r²SCAN+rVV10 run on CO-adsorbed hydroxylated m-ZrO2 (001) surface, 7.5 bridging OH groups/nm², molecular adsorption, coverage 0.93 nm⁻² finished: net Bader charge of the adsorbate = 0.00 e, adsorption-induced change in vacuum level, ΔE_vac = -0.23 eV
RPBE//r²SCAN+rVV10 run on clean GaAs(110) surface after uptake of 4.4 Br atoms/nm², removal of one surface atom as AsBr3(g), 1.35 nm² surface cell (remark: not checked against measurements; a rebuilt layer, which a real surface needn't reach; an upper bound) finished: energy required for removal at the least strongly held site found, any ligands being taken from the surface = 3.99 eV